DFT results

a-Ag19Ge20Te61 by r²SCAN with HSE06's shift (remark: a learned potential made the glass) → index of refraction at 1550 nm 4.962
a-In12Si20Te68 by r²SCAN with HSE06's shift (remark: a learned potential made the glass) → index of refraction at 1550 nm 3.287